Calculated properties

gaseous AlH(NH2)⁻, anion of: amidohydridoaluminium by ωB97M-V//ωB97X-D3(BJ) -> ground state multiplicity M 1
a free-standing (10-10) film of 6 cation layers cut from wurtzite (P63mc) ZnO, 2×1 cell, with 2 × (O replaced by NH) on each face per 34 Å² cell by one-shot HSE06 on r2SCAN+rVV10 orbitals and geometries (remark: not checked against measurements; unsure, as the film's gap is nearly or fully closed in r2SCAN+rVV10) -> surface energy γ (mean of both faces, relative to the crystal and free NH3 and H2O at 0 K) 1.5 J m-2, energy relative to the bulk wurtzite (P63mc) phase and free NH3 and H2O at 0 K 254.1 meV per cation, reaction energy relative to the bare film per O replaced by NH, with NH<sub>3</sub> consumed and H<sub>2</sub>O released (negative if favorable) 0.467 eV
amorphous HfO<sub>2</sub> film surface with an areal OH density of 6.7/nm², reaction O-H* + Si(nPr)(OMe)3 → O-Si(nPr)(OMe)2* + MeOH (Si(nPr)(OMe)3 = trimethoxy(propyl)silane), 1.19 nm² supercell by ωB97M-V//r2SCAN+rVV10 (remark: r2SCAN+rVV10 missed its lab check on barriers; one patch of a glass that a learned potential made) -> E<sub>a</sub> from the adsorbed state 1.00 eV, E<sub>TS</sub> − E(separated reactants) -0.67 eV
single gas-phase pair of neutral Ti and Hf atoms, lowest electronic state found, relative to the separated-atom limit by scalar-relativistic Hartree-Fock (remark: not checked against measurements; lacks spin-orbit coupling, which matters here) -> interaction energy ΔE<sub>int</sub> at 1 Å 137.7 eV, interaction energy ΔE<sub>int</sub> at 1.1 Å 88.42 eV, interaction energy ΔE<sub>int</sub> at 1.2 Å 57.65 eV, interaction energy ΔE<sub>int</sub> at 1.3 Å 37.71 eV, interaction energy ΔE<sub>int</sub> at 1.4 Å 24.88 eV, interaction energy ΔE<sub>int</sub> at 1.5 Å 16.50 eV
scission of surface-bound CCCC into surface-bound CCC and a carbon adatom on the Al/Ni termination of NiAl(110) by rev-vdW-DF2 -> stretched C–C distance of the dissociating bond in the transition state 2.03 Å, imaginary frequency of the transition state (magnitude, rigid slab) 363 1/cm, transition-state net Bader charge of the adsorbate -3.37 e, ZPE correction to the forward barrier -0.05 eV
ordered Ge<sub>0.25</sub>Si<sub>0.75</sub> (P-4m2, #115), Ti<sub>Si</sub> defect, ordered alloy, host site 2g (neighbors: 2 × Si, 2 × Ge, ⟨d⟩ = 2.38 Å), μ<sub>i</sub> = μ<sub>i</sub>(pure element) by r2SCAN with HSE06 band edges (remark: not checked against measurements) -> defect formation energy with E<sub>F</sub> halfway between the VBM and CBM 1.78 eV, lowest-formation-energy charge state at midgap 0.00 e
clean (100) surface of TiN, Mo(C6H6)2 adsorbed on a full inhibitor layer of aniline (bound by aniline → C6H6N* + ½ H2; 4.5 per nm²), less one molecule per cell,, 1.78 nm² supercell by transition-state theory on rev-vdW-DF2//r2SCAN+rVV10 (remark: not checked against measurements; a structure isn't fully relaxed; with estimated vibrations) -> molecular desorption activation energy from the local Arrhenius slope at 250 °C 0.50 eV, log10 of the rate constant for non-dissociative desorption in s⁻¹ at 150 °C 10.4, log10 of the rate constant for non-dissociative desorption in s⁻¹ at 250 °C 11.6, log10 of the rate constant for non-dissociative desorption in s⁻¹ at 350 °C 12.4
Br in place of one Mo atom 2.3 Å below the stepped Mo(321) surface by rev-vdW-DF2 -> height h of Br above the top atoms of the bare surface -2.34 Å, Δr(Br) relative to the lattice site 0.12 Å, closest bromine–molybdenum contact distance 2.57 Å, Bader net atomic charge Q(Br) -0.59 e, maximum displacement of the host atoms 0.19 Å
extra Rh atom in OSG (SiCOH) with a methyl group on every Si, for q = 0, averaged over cells with only the lowest-energy site of each counted by r2SCAN (remark: not checked against measurements; the glass is a bond-switching model) -> solution energy relative to bulk Rh 3.23 eV, solution energy relative to a free Rh atom -2.18 eV
Al-site P at the commensurate Al<sub>3</sub>Sc(111)/TiN(111) heterointerface, N-terminated on the TiN side, interfacial solute density of one atom per 0.87 nm², 1:4 surface cells in coincidence at 0°, TiN side strained by -3.4% and -3.4% by RPBE (remark: not checked against measurements; an idealized interface, with no sites tried inside the TiN) -> E<sub>seg</sub>,min (from a substitutional site in bulk Al<sub>3</sub>Sc, negative if bound) -0.27 eV
amorphous In-Ga-Zn oxide (In:Ga:Zn = 10:1:1), O atom (bonded to 2 In, 1 Ga and 1 Zn; 2.48 Å from the defect) at interstitial H (charge -1; as a hydroxyl; nearest metals In at 2.6 Å, Ga at 2.7 Å, In at 2.7 Å, In at 2.7 Å and In at 2.8 Å) by r2SCAN (remark: such values missed their lab check; a learned potential made the glass; it may ionize in a larger cell; metals trap two of the electrons, and in HSE06 such forms are almost never as stable as charge +1) -> ¹⁷O QCC (C_Q) -2.62 MHz, η<sub>Q</sub> 0.71
amorphous SiO<sub>2</sub> with a methylated surface, used as a model of SiOCH, having 2.8 Si-CH<sub>3</sub> and 1.4 OH per square nanometer, pivalic acid adsorbed, 1.45 nm² supercell by transition-state theory on r2SCAN+rVV10 (remark: not checked against measurements; one patch of a glass that a learned potential made; the slab may have a lower form) -> molecular desorption activation energy from the local Arrhenius slope at 250 °C 0.79 eV, base-10 logarithm of the Arrhenius A factor for non-dissociative desorption in s⁻¹ at 250 °C 17.6, log10 of the rate constant for non-dissociative desorption in s⁻¹ at 150 °C 8.1, log10 of the rate constant for non-dissociative desorption in s⁻¹ at 250 °C 10.0, log10 of the rate constant for non-dissociative desorption in s⁻¹ at 350 °C 11.2, log10 of the rate constant for non-dissociative desorption in s⁻¹ at 450 °C 12.0
surface reaction Mo(NH<sub>2</sub>)F<sub>2</sub>(ads) → Mo(NH<sub>2</sub>)F(ads) + F(ads) on the Mo/N-terminated (001) plane of β-Mo<sub>2</sub>N by rev-vdW-DF2 -> Mo–F distance in the transition state, breaking bond 3.58 Å, imaginary frequency of the transition state (magnitude, rigid slab) 105 1/cm, transition-state net Bader charge of the adsorbate -1.19 e, ZPE correction to the forward barrier -0.03 eV
F adatom on Co(0001) by rev-vdW-DF2 (remark: this method missed its lab check on binding energies) -> adsorption Gibbs free energy ΔG<sub>ads</sub>(T, p) at T = 200 °C and p = 10 Pa, harmonic approximation -3.39 eV, adsorption Gibbs free energy ΔG<sub>ads</sub>(T, p) at T = 300 °C and p = 10 Pa, harmonic approximation -3.18 eV, adsorption Gibbs free energy ΔG<sub>ads</sub>(T, p) at T = 400 °C and p = 10 Pa, harmonic approximation -2.97 eV
a-In-Zn-O (cation ratio In:Zn = 1:3), 12 O atoms (those within 4 Å of the defect) at an O vacancy (charge +2; the missing O was bonded to 1 In and 3 Zn; nearest metals In at 2.1 Å, Zn at 2.3 Å, Zn at 2.7 Å, Zn at 3.1 Å and Zn at 3.2 Å) by r2SCAN (remark: not checked against measurements; a learned potential made the glass; without the cell's charged background, about 0.2 eV higher per unit of positive charge) -> mean O 1s ΔBE (initial state, same atoms, defective minus defect-free) 0.24 eV
(2×1)-reconstructed Si<sub>0.5</sub>Ge<sub>0.5</sub>(100) surface with each dimer atom terminated by one fluorine atom, etch step (*GeF)(*Si)2SiF + HF(g) → (*Si)2SiF2 + *GeHF (HF breaking the Si-Ge dimer bond), central Si, starting bonds to F/Si/Si/Ge = 1.60/2.35/2.36/2.47 Å, dissociation of the 2.47 Å bond, 1.22 nm² per cell by transition-state theory on RPBE//r2SCAN+rVV10 (remark: r2SCAN+rVV10 missed its lab check on barriers; one random arrangement of the alloy) -> log10 of the forward rate per vacant site (s⁻¹) from the gas at a reactant partial pressure of 1 Torr and 25 °C -17.4, log10 of the forward rate per vacant site (s⁻¹) from the gas at a reactant partial pressure of 1 Torr and 250 °C -8.7, log10 of the forward rate per vacant site (s⁻¹) from the gas at a reactant partial pressure of 1 Torr and 600 °C -3.9
amorphous Ga-Zn oxide (Ga:Zn = 1:5), Zn atom (neighbours O at 1.94, 1.96 and 2.03 Å; H at 1.72 Å; nearest metal Zn at 2.67 Å; 1.72 Å from the defect) at an O vacancy holding one H (charge -1; as H on metal; the missing O was bonded to 4 Zn; nearest metals Zn at 1.4 Å, Zn at 1.6 Å, Zn at 1.8 Å, Zn at 2.2 Å and Zn at 3.6 Å) by LAK ΔSCF on r2SCAN geometries (remark: not checked against measurements; a learned potential made the glass; metals trap two of the electrons, and in HSE06 such forms are almost never as stable as charge +1; without the cell's charged background, about 0.2 eV higher per unit of positive charge) -> Zn 2p binding energy relative to the average for zinc in the defect-free film 0.46 eV
CuAu-ordered Ga<sub>0.5</sub>Al<sub>0.5</sub>As, Cu<sub>Al</sub> defect, alloy with an ordered atomic arrangement by HSE06 (remark: this charge state isn't settled) -> nearest-neighbour distance d<sub>NN</sub> of Cu (neighbour: As), charge -2 2.38 Å, off-center distance of the Cu dopant, charge state -2 0.01 Å
InGaZnO<sub>4</sub> (amorphous, low density, 4.75 g/cm³), O atom (bonded to 2 In, 1 Ga and 1 Zn at 2.08 to 2.12 Å), pristine structure from quench run 6 by r2SCAN with semicore states (remark: such values missed their lab check; a learned potential made the glass) -> ¹⁷O QCC (C_Q) 2.87 MHz
the gas-phase dissociation CH2Cl2⁻ (in loosely held pieces) → CHCl2 + H⁻ by ωB97M-V//ωB97X-D3(BJ) (remark: not checked against measurements) -> 0 K dissociation energy 3.88 eV
an isolated pair of neutral H and Co atoms, lowest electronic state found, head-on collision, by centre-of-mass energy by scalar-relativistic LDA (remark: not checked against measurements) -> classical turning point at 1 eV 0.978 Å, classical turning point at 3 eV 0.912 Å, classical turning point at 10 eV 0.772 Å, classical turning point at 30 eV 0.603 Å, classical turning point at 100 eV 0.4215 Å, classical turning point at 300 eV 0.2814 Å
gas-phase dissociative electron attachment e⁻ + i-C3F7I → CF3CFICF2 + F⁻, parent molecule: heptafluoro-2-iodopropane by PBE0-D3(BJ)//ωB97X-D3(BJ) (remark: not checked against measurements) -> E<sub>th</sub> (thermochemical, 0 K) 1.74 eV
PhSH adsorbed on Ru(0001), with a quarter layer of O in hcp hollows (2×2), associative (non-dissociative) adsorption at 0.99 nm⁻² by r2SCAN+rVV10 (remark: not checked against measurements; at best metastable, as a reacted form is lower in r2SCAN+rVV10) -> adsorption energy E<sub>ads</sub> (negative = exothermic) -1.81 eV
c-Si, Mn<sub>Si</sub> defect, charge -1, spin 2, about Cs symmetry, nucleus: Si with 4 Si at 2.33 to 2.36 Å, 3.89 Å from the atom with the most spin, mean of 2 alike by r2SCAN on HSE06 geometries (remark: may be spin-contaminated) -> Voronoi spin population of the atom 0.018 electrons
amorphous In-Ga-Zn-O (In:Ga:Zn = 1:3:2), O atom (bonded to 2 Ga and 1 Zn at 1.84 to 1.92 Å) (the lower in coupling of 2 such), pristine structure from quench run 5 by LAK on r2SCAN geometries (remark: such values missed their lab check; a learned potential made the glass) -> ¹⁷O QCC (C_Q) 4.34 MHz
clean Ru(0001) surface versus an a-SiO<sub>2</sub> surface with 4.1 OH groups per nm², initial uptake of (ethylcyclopentadienyl)(pyrrolyl)ruthenium after the inhibitor acetylacetone (enol) (100 Pa; a full layer wherever it stays), precursor partial pressure 10 Pa by transition-state theory on r2SCAN+rVV10 (no better than guessing on published processes) (remark: this method missed its lab check on sticking probabilities; first steps on ideal surfaces, not a film's selectivity; one patch of a glass that a learned potential made; the limits are for a further step that takes 1 s or no time; the slab has a lower form; this approach missed its lab check on selectivity; uptake on Ru(0001) is rough; uptake on SiO2 is rough) -> lower limit of log10 r<sub>uptake</sub>(Ru(0001)) − log10 r<sub>uptake</sub>(SiO<sub>2</sub>) at 150 °C -18.5, lower limit of log10 r<sub>uptake</sub>(Ru(0001)) − log10 r<sub>uptake</sub>(SiO<sub>2</sub>) at 250 °C -10.2, lower limit of log10 r<sub>uptake</sub>(Ru(0001)) − log10 r<sub>uptake</sub>(SiO<sub>2</sub>) at 350 °C -9.3, upper limit of log10 of the uptake rate on Ru(0001) over that on SiO<sub>2</sub> at 150 °C -9.3, upper limit of log10 of the uptake rate on Ru(0001) over that on SiO<sub>2</sub> at 250 °C -8.4, upper limit of log10 of the uptake rate on Ru(0001) over that on SiO<sub>2</sub> at 350 °C -7.8
gaseous SnOI2⁻, doublet, anion of: diiodooxotin by ωB97X-D3(BJ) -> r(Sn-O) 1.876 Å, Sn–I distance (center to ligand) 2.778 Å, θ_I-Sn-I 99 degrees, I–Sn–O angle 112 degrees
SiF<sub>2</sub>I* dissociation into SiF<sub>2</sub>* and I* on the Si-terminated C49-TiSi<sub>2</sub>(021) surface (a < c < b) by optB88-vdW//rev-vdW-DF2 (remark: the same calculation in rev-vdW-DF2 missed its lab check; a pose with a barely broken bond is lower; the surface itself rearranges; an earlier saddle may be higher) -> energy barrier for the surface reaction from the adsorbed initial state 0.12 eV
a parallel bilayer of WSe2 sliding from AbA BcB to AbA CaC stacking, at -1% biaxial strain, sites lettered from the bottom, anions in capitals by LDA (remark: not checked against measurements) -> line energy of a shear domain wall in the Frenkel-Kontorova model 1.075 eV/nm, formation energy of a tensile domain wall within the FK model 1.671 eV/nm, tensile domain-wall width w from the Frenkel-Kontorova (FK) model 6.30 nm
single gas-phase pair of neutral H and Na atoms, lowest electronic state found, relative to the separated-atom limit by scalar-relativistic MP2 (remark: not checked against measurements) -> interaction energy ΔE<sub>int</sub> at 0.25 Å 182.1 eV, interaction energy ΔE<sub>int</sub> at 0.3 Å 120.2 eV, interaction energy ΔE<sub>int</sub> at 0.35 Å 82.57 eV, interaction energy ΔE<sub>int</sub> at 0.4 Å 58.87 eV, interaction energy ΔE<sub>int</sub> at 0.45 Å 43.49 eV, interaction energy ΔE<sub>int</sub> at 0.5 Å 33.22 eV
polar o-HfO<sub>2</sub> with 6.25% of the cations replaced by Si, coherently strained (111) film, +2% biaxial, disorder represented by one Hf<sub>30</sub>Si<sub>2</sub>O<sub>64</sub> quasirandom cell, single ferroelectric domain, 1-axis long, 3-axis parallel to the fluorite-referenced polarization by PBEsol (remark: not checked against measurements; the polar phase is strongly distorted) -> second-order elastic constant C11 225 GPa, second-order elastic constant C22 337 GPa, second-order elastic constant C33 339 GPa, second-order elastic constant C23 111 GPa, second-order elastic constant C13 51 GPa, second-order elastic constant C12 90 GPa
a-In-Ga-O (cation ratio In:Ga = 3:1), In atom (neighbours O at 2.12, 2.12, 2.18, 2.19 and 2.23 Å; nearest metal Ga at 3.30 Å; 5.07 Å from the defect) at an O vacancy (charge +1; the missing O was bonded to 4 In; nearest metals In at 2.0 Å, In at 2.2 Å, In at 2.3 Å, In at 3.0 Å and Ga at 3.2 Å) by LAK on r2SCAN geometries (remark: not checked against measurements; a learned potential made the glass; it may ionize in a larger cell; the isotropic part lacks core polarization; this form is never the stable one in HSE06) -> ¹¹⁵In isotropic hyperfine coupling constant 123 MHz, principal value of A(¹¹⁵In) with the smallest magnitude 123 MHz, A<sub>mid</sub>(¹¹⁵In) (hyperfine principal value of intermediate magnitude) 123 MHz, ¹¹⁵In A-tensor principal value (largest by absolute value) 124 MHz